First-principles data

1. SnO₂ in non-crystalline form, one H2O molecule, lowest-energy site in one cell, centered 1.72 Å from the nearest atom of the pristine glass, shortest contact H–O 1.38 Å: r²SCAN+rVV10 (remark: not checked against measurements; a learned potential made the glass; bonds of the glass change; for the intact gas, which may also react with the glass) incorporation energy relative to the isolated gas species (negative if bound) -0.74 eV, solution-energy zero-point correction ΔE_ZPE 0.10 eV
2. oxygen adatom layer on the aluminum-terminated NiAl(100) surface, 1.0 nm² surface supercell: rev-vdW-DF2 (remark: the surface itself rearranges) Φ at 12.1 adsorbates per nm² 4.74 eV, adsorbate Bader charge, averaged over the adlayer, at 12.1 adsorbates/nm² -1.70 e
3. the reaction Mo((CH3)3CN)2(N(CH3)2)2* → Mo(CH3C(CH2)(CH3)N)((CH3)3CN)(N(CH3)2)2* + H* on Mo(321) precovered with 5.4 CH3 per nm², 1.67 nm² cell: harmonic transition-state theory on rev-vdW-DF2 (remark: this method missed its lab check on clean surfaces' barriers; the layer rearranges into a higher form than its reference, and a lower one may exist; an adsorbed state may be short-lived; the search may have missed a lower arrangement of the layer; may be too fast, as any rise to the separated fragments isn't counted) log10(k_f/s⁻¹) at 200 °C 8.8, log10(k_f/s⁻¹) at 300 °C 9.5, log10(k_f/s⁻¹) at 400 °C 10.0
4. Sc-site W at the commensurate Al₃Sc(111)/TiN(111) heterointerface, N-terminated on the TiN side, most stable solute position, Γ = 1/0.87 atoms/nm², 1:4 interface supercell, twisted by 0°, TiN lattice strained -3.4% and -3.4%: DFT (r2SCAN) (remark: an idealized interface, with no sites tried inside the TiN) distance from the W solute to the nearest Al atom 2.79 angstrom, Bader charge of solute W -2.65 e, site volume of the W solute from Voronoi tessellation 16.3 Å3